Calculated properties

We ran r2SCAN on Sr$_3$RuO$_6$ in P1 and found that its d ln μ/d ln V of the magnetic moment μ is 0.19 and its bulk modulus B is 102 GPa.
We ran r2SCAN on Sc$_2$MnCuGa$_4$ in Amm2 and found that its d ln μ/d ln V of the magnetic moment μ is 0.91 and its bulk modulus B is 94.7 GPa.